First-principles data

According to DFT-HSE06, O interstitial close to the Si(001)/Si2N2O interface (0.3 Å into the Si from interface 2, bonded to 2 Si at charge 0, bonded to 2 Si at charge -2) (remark: one site in one model; its rebonding leaves an atom further out short of a bond; the defect moves or rebonds away from this site; this method missed its lab check) has an isotropic part of the 29Si hyperfine tensor at the atom with the largest spin, charge state -1 of -196.0 MHz.
At the DD-r2SCAN level, the Mg–vacancy complex (MgAl–VAl) in aluminum nitride (N↑ − N↓ equivalent to 2 μB at q = +2 and 1 μB at q = +1, higher-lying local minimum at q = +1) (remark: the same atoms are lower as another defect; one charge is never the lowest (negative U); such barriers missed their lab check, and real ones can be far lower) shows a hole capture barrier from Marcus theory (initial charge state +1) of 0.09 eV.